DFT results

tetragonal Ce₄TeSe₃Cl₄ [No. 107] | GAM | DOS near EF (about ±0.4 eV): 2.269 states/eV per atom | spin polarisation of the electronic states near the Fermi level: 98.94 % | maximum spin magnetic moment on a single atom: 1.108 Bohr magnetons